First-principles data

Crystal  Symmetry  System  Method  Density of states within about 0.2 eV of the Fermi level [states/eV per atom]
Ni2NBr  P3m1  -  PW91  1.054
Zr2Ti2NbN5  C2/m  -3% (001) biaxial strain, out-of-plane dimension fixed  LDA  0.373